Calculations on Hf3Zr3VBi2 intermetallic (P31m) with AM05 yield an electronic DOS in a window of about ±0.4 eV centered on the Fermi energy of 0.830 states/eV per atom.

Calculations on YMnRuC2 (I-4m2) with SOGGA yield an electronic DOS in a window of about ±0.4 eV centered on the Fermi energy of 0.625 states/eV per atom, a spin polarization ratio near the Fermi energy of -13.26 % and a largest atomic spin magnetic moment of 0.581 μB.

Calculations on In6GaN2As5 (Cm) with BEEF-vdW yield an electronic DOS in a window of about ±0.4 eV centered on the Fermi energy of 0.113 states/eV per atom.

With GGA-PBEsol, we obtain for TaNi3 (Pm-3n) an electronic DOS in a window of about ±0.4 eV centered on the Fermi energy of 0.875 states/eV per atom.

Calculations on SrMo8C9 (R3m) (far pair) with HSE yield an electronic DOS in a window of about ±0.4 eV centered on the Fermi energy of 0.357 states/eV per atom.

With r²SCAN, we obtain for Cr8Co intermetallic (C2/m) an electronic DOS in a window of about ±0.4 eV centered on the Fermi energy of 0.799 states/eV per atom, a spin polarization ratio near the Fermi energy of 13.64 % and a largest atomic spin magnetic moment of 1.695 μB.

With TASK, we obtain for the point defect V(S)^× (next to 3 Sn) in NbSn2S4Se2 (C2/m) (27-atom cell) an electronic DOS in a window of about ±0.4 eV centered on the Fermi energy of 0.220 states/eV per atom.

With HSE12s, we obtain for SrAu4Sb (F-43m) an electronic DOS in a window of about ±0.4 eV centered on the Fermi energy of 0.293 states/eV per atom.

With r²SCAN, we obtain for the point defect V(Sn)^× (site 1 of 3) in AuCu4Sn3 intermetallic (Pmm2) (32-atom cell) an electronic DOS in a window of about ±0.4 eV centered on the Fermi energy of 0.408 states/eV per atom.

Calculations on the point defect Vac(V)^× in titanium vanadium silicide (TiVSi4) (C2/m) (36-atom cell) with DFT-LDA yield an electronic DOS in a window of about ±0.4 eV centered on the Fermi energy of 0.402 states/eV per atom.

Calculations on a neutral Mg vacancy (next to 6 Ga, 2 In and 4 Mg) in Mg6InGa5 (C2/m) (24-atom cell) with HSE12s yield an electronic DOS in a window of about ±0.4 eV centered on the Fermi energy of 0.338 states/eV per atom.

Calculations on the point defect N(C) (site 1 of 4) in tantalum niobium carbide (Ta5Nb3C8) (R-3m) (12.5% N) with GGA-PBEsol yield an electronic DOS in a window of about ±0.4 eV centered on the Fermi energy of 0.337 states/eV per atom.